Relaxed structures from a DFT study of Cu on Si's site at the Lomer edge dislocation in Si (Fd-3m)

They can include metastable forms and reference structures, such as a clean host or a free molecule. Learned potentials proposed many of the starting structures, and made any amorphous part.

The defect in the dipole's cell (CuSi559, net moment 1 μB), relaxed in r2SCAN:
560
Lattice="19.118 -19.3038 -1.9265 19.1181 19.3038 1.9234 0 0 15.3992" pbc="T T T"
Si 19.13 -17.241 -0.002
Si 21.172 -15.868 -0.002
Si 17.297 -15.843 -0.002
Si 15.876 -11.681 -0.001
Si 19.611 -11.745 -0.002
Si 23.459 -11.74 -0.002
Si 12.101 -11.562 -0.001
Si 21.539 -10.355 -0.002
Si 25.444 -10.38 -0.002
Si 10.187 -10.272 -0.001
Si 14.029 -10.3 -0.001
Si 17.769 -10.321 -0.001
Si 8.273 -6.457 -0.001
Si 12.117 -6.459 -0.001
Si 15.823 -6.31 -0.001
Si 19.533 -6.196 -0.002
Si 23.396 -6.18 -0.003
Si 27.353 -6.052 -0.004
Si 31.278 -6.049 -0.003
Si 10.196 -5.226 -0.001
Si 6.49 -5.008 -0.001
Si 13.902 -5.013 -0.001
Si 17.581 -4.818 -0.001
Si 21.401 -4.811 -0.001
Si 25.291 -4.76 -0.005
Si 33.335 -4.747 -0.004
Si 29.317 -4.591 -0.004
Si 9.008 -1.233 -0.001
Si 11.393 -1.234 0.001
Si 5.405 -0.757 0.001
Si 14.999 -0.758 0.001
Si 1.527 -0.702 0.002
Si 18.883 -0.703 0.005
Si 22.772 -0.653 0.012
Si 35.889 -0.664 0.001
Si 26.694 -0.609 -0.027
Si 31.96 -0.553 0.002
Si 18.828 -18.592 1.923
Si 17.543 -14.49 1.92
Si 21.373 -14.499 1.921
Si 19.504 -13.114 1.921
Si 23.381 -13.142 1.921
Si 15.79 -12.998 1.918
Si 10.192 -8.993 1.925
Si 14.038 -9.013 1.923
Si 17.775 -8.985 1.923
Si 21.544 -8.964 1.922
Si 25.447 -8.945 1.922
Si 29.315 -8.938 1.922
Si 8.261 -7.729 1.926
Si 12.126 -7.734 1.923
Si 15.885 -7.626 1.924
Si 19.624 -7.565 1.923
Si 23.466 -7.582 1.923
Si 27.376 -7.498 1.922
Si 10.198 -3.982 1.925
Si 6.585 -3.708 1.925
Si 13.812 -3.712 1.924
Si 17.399 -3.46 1.923
Si 21.231 -3.438 1.923
Si 25.174 -3.366 1.923
Si 33.46 -3.351 1.923
Si 29.317 -3.133 1.923
Si 8.51 -2.466 1.924
Si 11.888 -2.47 1.924
Si 4.983 -2.09 1.925
Si 15.415 -2.095 1.923
Si 19.214 -2.058 1.924
Si 23.08 -2.029 1.923
Si 35.56 -2.023 1.922
Si 27.071 -1.931 1.923
Si 31.565 -1.908 1.923
Si 7.933 1.9 1.924
Si 12.481 1.899 1.924
Si 3.908 2.027 1.924
Si 16.526 2.028 1.924
Si 20.474 2.07 1.924
Si 24.48 2.137 1.924
Cu 27.366 2.144 1.921
Si 34.387 2.113 1.922
Si 30.73 2.526 1.922
Si 10.205 3.111 1.924
Si 6.028 3.343 1.924
Si 14.39 3.341 1.924
Si 18.392 3.436 1.924
Si 22.336 3.472 1.924
Si 32.739 3.719 1.922
Si 28.83 3.909 1.921
Si 26.033 3.955 1.922
Si 8.257 7.476 1.924
Si 12.138 7.476 1.924
Si 16.05 7.565 1.924
Si 19.894 7.565 1.924
Si 23.615 7.65 1.923
Si 27.373 7.772 1.923
Si 10.197 8.916 1.924
Si 14.066 8.926 1.924
Si 17.965 8.955 1.924
Si 21.724 9.003 1.923
Si 25.454 9.038 1.923
Si 23.679 13.01 1.923
Si 16.112 13.133 1.923
Si 19.974 13.116 1.923
Si 18.108 14.501 1.923
Si 21.924 14.499 1.923
Si 19.18 -17.248 3.847
Si 21.2 -15.868 3.847
Si 17.367 -15.845 3.846
Si 15.872 -11.685 3.844
Si 19.61 -11.747 3.846
Si 23.459 -11.74 3.846
Si 12.088 -11.583 3.83
Si 21.538 -10.356 3.846
Si 25.444 -10.38 3.847
Si 14.018 -10.313 3.838
Si 17.766 -10.324 3.846
Si 12.117 -6.46 3.849
Si 15.824 -6.31 3.848
Si 19.533 -6.197 3.848
Si 23.396 -6.181 3.848
Si 27.353 -6.052 3.849
Si 31.278 -6.049 3.849
Si 10.197 -5.226 3.85
Si 6.491 -5.008 3.85
Si 13.902 -5.014 3.848
Si 17.581 -4.818 3.848
Si 21.401 -4.811 3.848
Si 33.335 -4.747 3.849
Si 29.317 -4.591 3.849
Si 9.009 -1.232 3.848
Si 11.393 -1.233 3.848
Si 5.404 -0.756 3.848
Si 14.999 -0.757 3.845
Si 1.526 -0.701 3.847
Si 18.882 -0.703 3.842
Si 22.772 -0.653 3.835
Si 35.888 -0.664 3.843
Si 31.959 -0.553 3.842
Si 12.861 0.548 3.848
Si 7.543 0.55 3.849
Si 3.592 0.672 3.849
Si 16.816 0.669 3.848
Si 20.707 0.708 3.847
Si 34.072 0.759 3.846
Si 10.2 4.569 3.849
Si 6.161 4.739 3.848
Si 14.239 4.737 3.848
Si 18.144 4.804 3.845
Si 21.974 4.814 3.843
Si 32.974 5.018 3.836
Si 29.223 5.204 3.81
Si 8.23 6.028 3.848
Si 12.168 6.028 3.848
Si 16.133 6.161 3.847
Si 20.007 6.19 3.842
Si 31.167 6.434 3.822
Si 17.962 10.347 3.849
Si 14.064 10.361 3.849
Si 16.04 11.73 3.849
Si 23.611 11.7 3.849
Si 12.135 11.808 3.849
Si 19.878 11.75 3.849
Si 18.286 15.87 3.849
Si 22.113 15.853 3.849
Si 20.301 17.256 3.848
Si 10.201 -10.258 3.86
Si 8.274 -6.457 3.851
Si 25.291 -4.76 3.85
Si 26.694 -0.61 3.875
Si 24.617 0.75 3.854
Si 28.143 1.157 3.863
Si 30.481 1.216 3.854
Si 25.616 5.101 3.888
Si 23.677 6.354 3.858
Si 27.389 6.551 3.889
Si 21.725 10.335 3.851
Si 25.454 10.316 3.851
Si 27.621 2.447 5.744
Si 18.835 -18.59 5.773
Si 17.562 -14.489 5.772
Si 21.382 -14.498 5.772
Si 19.516 -13.112 5.772
Si 23.387 -13.141 5.772
Si 15.81 -12.994 5.772
Si 10.2 -8.986 5.784
Si 14.034 -9.021 5.766
Si 17.774 -8.987 5.772
Si 21.543 -8.965 5.772
Si 25.446 -8.946 5.773
Si 29.315 -8.94 5.773
Si 8.263 -7.729 5.777
Si 12.132 -7.729 5.778
Si 15.882 -7.631 5.769
Si 19.622 -7.567 5.772
Si 23.465 -7.583 5.773
Si 27.376 -7.499 5.773
Si 10.199 -3.98 5.773
Si 6.584 -3.705 5.773
Si 13.814 -3.709 5.771
Si 17.4 -3.458 5.771
Si 21.233 -3.431 5.767
Si 25.164 -3.372 5.783
Si 33.456 -3.345 5.772
Si 29.32 -3.136 5.779
Si 8.51 -2.465 5.773
Si 11.889 -2.467 5.773
Si 4.982 -2.087 5.774
Si 15.416 -2.091 5.771
Si 19.214 -2.052 5.77
Si 23.081 -2.016 5.767
Si 27.07 -1.951 5.797
Si 35.557 -2.017 5.77
Si 31.559 -1.898 5.772
Si 7.936 1.899 5.773
Si 12.462 1.897 5.773
Si 3.927 2.025 5.774
Si 16.472 2.022 5.772
Si 20.334 2.051 5.77
Si 24.133 2.093 5.768
Si 34.498 2.097 5.769
Si 30.979 2.478 5.76
Si 10.199 3.109 5.773
Si 6.037 3.343 5.773
Si 14.361 3.34 5.773
Si 18.315 3.434 5.771
Si 22.145 3.455 5.77
Si 25.72 3.724 5.766
Si 32.901 3.721 5.766
Si 29.282 3.988 5.759
Si 8.256 7.475 5.773
Si 12.138 7.475 5.773
Si 16.051 7.564 5.772
Si 19.897 7.56 5.77
Si 23.614 7.65 5.787
Si 27.382 7.807 5.809
Si 10.197 8.915 5.773
Si 14.066 8.925 5.773
Si 17.967 8.952 5.772
Si 21.723 9.003 5.779
Si 25.448 9.045 5.784
Si 23.68 13.01 5.775
Si 16.112 13.133 5.775
Si 19.974 13.116 5.775
Si 18.108 14.501 5.775
Si 21.924 14.499 5.774
Si 19.185 -17.247 7.698
Si 21.203 -15.867 7.698
Si 17.374 -15.843 7.698
Si 15.881 -11.682 7.699
Si 19.615 -11.746 7.698
Si 23.461 -11.74 7.697
Si 12.114 -11.56 7.699
Si 21.54 -10.356 7.697
Si 25.445 -10.381 7.697
Si 10.193 -10.28 7.699
Si 14.037 -10.296 7.699
Si 17.772 -10.321 7.699
Si 8.275 -6.451 7.699
Si 12.125 -6.45 7.698
Si 15.821 -6.316 7.697
Si 19.533 -6.196 7.695
Si 23.392 -6.185 7.701
Si 27.352 -6.053 7.699
Si 31.278 -6.051 7.7
Si 10.199 -5.223 7.698
Si 6.49 -5.005 7.698
Si 13.908 -5.006 7.698
Si 17.578 -4.821 7.696
Si 21.401 -4.807 7.694
Si 25.285 -4.764 7.705
Si 33.334 -4.745 7.697
Si 29.317 -4.593 7.702
Si 9.007 -1.233 7.698
Si 11.39 -1.235 7.699
Si 5.406 -0.756 7.699
Si 14.989 -0.76 7.697
Si 1.53 -0.703 7.699
Si 18.863 -0.71 7.697
Si 22.738 -0.67 7.697
Si 35.891 -0.664 7.696
Si 26.674 -0.561 7.695
Si 31.949 -0.545 7.696
Si 12.853 0.549 7.698
Si 7.544 0.55 7.699
Si 3.595 0.673 7.699
Si 16.8 0.669 7.698
Si 20.674 0.709 7.697
Si 24.547 0.762 7.698
Si 34.081 0.766 7.697
Si 28.115 1.239 7.695
Si 30.492 1.246 7.693
Si 10.198 4.568 7.698
Si 6.164 4.739 7.698
Si 14.23 4.737 7.698
Si 18.128 4.805 7.697
Si 21.943 4.814 7.696
Si 25.615 5.028 7.692
Si 33.001 5.021 7.693
Si 29.298 5.23 7.691
Si 8.231 6.028 7.698
Si 12.164 6.028 7.698
Si 16.123 6.163 7.698
Si 19.991 6.195 7.697
Si 23.687 6.316 7.697
Si 27.391 6.484 7.699
Si 31.215 6.468 7.694
Si 17.962 10.344 7.698
Si 21.724 10.335 7.703
Si 25.452 10.321 7.708
Si 14.064 10.36 7.699
Si 16.041 11.728 7.699
Si 23.608 11.703 7.703
Si 12.135 11.807 7.7
Si 19.877 11.75 7.701
Si 18.283 15.875 7.697
Si 22.111 15.858 7.697
Si 20.298 17.26 7.696
Si 18.835 -18.59 9.624
Si 17.562 -14.489 9.624
Si 21.382 -14.498 9.623
Si 19.516 -13.112 9.623
Si 23.387 -13.141 9.623
Si 15.81 -12.995 9.625
Si 10.201 -8.985 9.613
Si 14.035 -9.019 9.631
Si 17.775 -8.984 9.625
Si 21.54 -8.968 9.623
Si 25.445 -8.947 9.623
Si 29.315 -8.941 9.623
Si 8.263 -7.728 9.62
Si 12.132 -7.727 9.619
Si 15.882 -7.629 9.628
Si 19.624 -7.563 9.624
Si 23.461 -7.588 9.623
Si 27.376 -7.5 9.623
Si 10.197 -3.98 9.624
Si 6.584 -3.706 9.624
Si 13.812 -3.711 9.625
Si 17.394 -3.462 9.622
Si 21.224 -3.439 9.622
Si 25.167 -3.356 9.622
Si 33.457 -3.344 9.622
Si 29.314 -3.125 9.622
Si 8.509 -2.466 9.623
Si 11.888 -2.468 9.624
Si 4.982 -2.088 9.624
Si 15.412 -2.092 9.624
Si 19.207 -2.056 9.622
Si 23.067 -2.025 9.622
Si 35.559 -2.018 9.622
Si 27.062 -1.908 9.623
Si 31.56 -1.897 9.622
Si 7.937 1.899 9.624
Si 12.458 1.897 9.624
Si 3.929 2.025 9.624
Si 16.465 2.022 9.623
Si 20.322 2.052 9.623
Si 24.117 2.097 9.623
Si 34.505 2.099 9.621
Si 27.614 2.47 9.623
Si 30.989 2.477 9.622
Si 10.197 3.108 9.624
Si 6.038 3.343 9.624
Si 14.356 3.341 9.624
Si 18.306 3.436 9.623
Si 22.131 3.459 9.623
Si 25.704 3.73 9.622
Si 32.908 3.724 9.622
Si 29.297 3.989 9.622
Si 8.257 7.474 9.624
Si 12.137 7.474 9.624
Si 16.048 7.564 9.624
Si 19.89 7.562 9.624
Si 23.618 7.629 9.623
Si 27.381 7.758 9.623
Si 10.197 8.914 9.624
Si 14.065 8.925 9.624
Si 17.964 8.954 9.624
Si 21.729 8.991 9.623
Si 25.457 9.022 9.623
Si 23.676 13.019 9.622
Si 16.111 13.134 9.624
Si 19.971 13.121 9.623
Si 18.105 14.504 9.623
Si 21.92 14.505 9.622
Si 19.18 -17.248 11.549
Si 21.2 -15.868 11.548
Si 17.367 -15.845 11.549
Si 23.458 -11.741 11.548
Si 21.537 -10.357 11.549
Si 25.444 -10.381 11.548
Si 10.2 -10.257 11.538
Si 8.274 -6.456 11.547
Si 12.118 -6.459 11.549
Si 23.392 -6.183 11.544
Si 27.352 -6.052 11.545
Si 31.278 -6.05 11.545
Si 10.197 -5.226 11.548
Si 6.49 -5.007 11.548
Si 13.902 -5.012 11.55
Si 17.581 -4.815 11.55
Si 25.286 -4.763 11.54
Si 33.334 -4.744 11.547
Si 29.317 -4.592 11.543
Si 9.007 -1.234 11.549
Si 11.39 -1.235 11.55
Si 5.406 -0.756 11.55
Si 14.989 -0.76 11.549
Si 18.863 -0.711 11.549
Si 22.738 -0.67 11.549
Si 35.891 -0.664 11.547
Si 31.949 -0.545 11.548
Si 12.853 0.549 11.549
Si 7.543 0.55 11.549
Si 3.595 0.673 11.55
Si 16.8 0.67 11.549
Si 20.674 0.708 11.548
Si 24.547 0.762 11.548
Si 34.081 0.766 11.547
Si 10.198 4.568 11.549
Si 6.164 4.739 11.549
Si 14.231 4.737 11.55
Si 8.231 6.028 11.549
Si 12.164 6.028 11.549
Si 16.123 6.163 11.55
Si 19.991 6.194 11.55
Si 23.687 6.316 11.548
Si 27.391 6.484 11.546
Si 31.215 6.468 11.55
Si 17.962 10.345 11.55
Si 21.723 10.336 11.542
Si 25.452 10.322 11.537
Si 14.065 10.358 11.549
Si 16.04 11.73 11.549
Si 23.608 11.704 11.542
Si 12.136 11.804 11.549
Si 19.876 11.752 11.546
Si 18.284 15.874 11.549
Si 22.112 15.857 11.549
Si 20.3 17.259 11.548
Si 15.872 -11.685 11.553
Si 19.609 -11.747 11.55
Si 12.088 -11.582 11.567
Si 14.018 -10.312 11.559
Si 17.766 -10.323 11.55
Si 15.825 -6.308 11.55
Si 19.534 -6.193 11.55
Si 21.402 -4.806 11.551
Si 1.53 -0.702 11.55
Si 26.674 -0.561 11.55
Si 28.115 1.239 11.55
Si 30.492 1.246 11.551
Si 18.128 4.805 11.55
Si 21.943 4.814 11.551
Si 25.615 5.028 11.552
Si 33 5.021 11.551
Si 29.298 5.23 11.553
Si 27.071 -1.949 13.449
Si 27.381 7.808 13.436
Si 18.829 -18.592 13.473
Si 17.543 -14.49 13.476
Si 21.372 -14.499 13.474
Si 19.504 -13.115 13.475
Si 23.381 -13.142 13.473
Si 15.79 -12.998 13.478
Si 10.192 -8.993 13.473
Si 14.037 -9.013 13.474
Si 17.775 -8.984 13.473
Si 21.543 -8.964 13.472
Si 25.446 -8.946 13.472
Si 29.315 -8.939 13.472
Si 8.261 -7.729 13.472
Si 12.125 -7.733 13.474
Si 15.884 -7.626 13.473
Si 19.623 -7.565 13.473
Si 23.465 -7.582 13.471
Si 27.376 -7.498 13.471
Si 10.198 -3.981 13.474
Si 6.584 -3.707 13.474
Si 13.812 -3.71 13.475
Si 17.4 -3.456 13.476
Si 21.233 -3.43 13.478
Si 25.165 -3.371 13.462
Si 33.457 -3.345 13.472
Si 29.32 -3.135 13.466
Si 8.509 -2.466 13.474
Si 11.888 -2.468 13.475
Si 4.983 -2.089 13.475
Si 15.415 -2.092 13.474
Si 19.215 -2.05 13.477
Si 23.081 -2.016 13.479
Si 35.558 -2.017 13.473
Si 31.559 -1.899 13.472
Si 7.937 1.899 13.474
Si 12.462 1.897 13.475
Si 3.927 2.025 13.475
Si 16.472 2.022 13.475
Si 20.334 2.051 13.476
Si 24.133 2.092 13.478
Si 34.498 2.097 13.474
Si 27.621 2.448 13.5
Si 30.978 2.478 13.483
Si 10.199 3.108 13.475
Si 6.037 3.342 13.474
Si 14.361 3.34 13.475
Si 18.315 3.434 13.476
Si 22.145 3.455 13.477
Si 25.719 3.724 13.479
Si 32.9 3.721 13.478
Si 29.282 3.989 13.486
Si 8.256 7.474 13.474
Si 12.139 7.474 13.475
Si 16.052 7.563 13.476
Si 19.897 7.561 13.476
Si 23.614 7.651 13.458
Si 10.197 8.914 13.475
Si 14.067 8.924 13.475
Si 17.967 8.952 13.476
Si 21.723 9.003 13.466
Si 25.448 9.046 13.461
Si 23.679 13.011 13.471
Si 16.111 13.135 13.473
Si 19.973 13.118 13.472
Si 18.107 14.503 13.474
Si 21.923 14.5 13.473
Si 7.543 0.55 15.399
Si 12.86 0.547 15.399
Si 3.592 0.672 15.399
Si 16.816 0.669 15.399
Si 20.707 0.708 15.4
Si 24.617 0.75 15.393
Si 34.073 0.759 15.397
Si 28.145 1.157 15.38
Si 30.482 1.216 15.391
Si 10.2 4.569 15.399
Si 6.161 4.739 15.399
Si 14.239 4.737 15.4
Si 18.145 4.804 15.402
Si 21.973 4.814 15.404
Si 32.974 5.018 15.407
Si 25.615 5.102 15.356
Si 29.223 5.206 15.433
Si 8.23 6.028 15.399
Si 12.168 6.027 15.4
Si 16.133 6.161 15.401
Si 20.007 6.191 15.404
Si 23.677 6.354 15.387
Si 31.167 6.435 15.422
Si 27.388 6.552 15.355
Si 17.962 10.347 15.398
Si 21.725 10.335 15.395
Si 25.454 10.316 15.394
Si 14.064 10.361 15.398
Si 16.04 11.73 15.398
Si 23.61 11.7 15.396
Si 12.135 11.808 15.398
Si 19.878 11.75 15.397
Si 18.284 15.874 15.399
Si 22.112 15.855 15.399
Si 20.3 17.258 15.399
